Computed values

GFN1-xTB (tight binding) gives zinc blende SiGe (space group F4̄3m, #216) a Hill-averaged shear modulus GH of 38.87 GPa, a Hill Young's modulus EH of 99.68 GPa, a C11 of 114.1 GPa, a C12 of 57.40 GPa, a C44 of 48.03 GPa and a polycrystalline Poisson's ratio ν (Hill average) of 0.282. PET-OMat-S (machine-learned potential) predicts that Fe₂Cu₂InAl (space group P6̄m2, #187) has a Hill-averaged shear modulus GH of 37.37 GPa, a Hill Young's modulus EH of 100.8 GPa, a C11 of 179.4 GPa, a C12 of 124.8 GPa, a C13 of 46.45 GPa and a C33 of 208.3 GPa.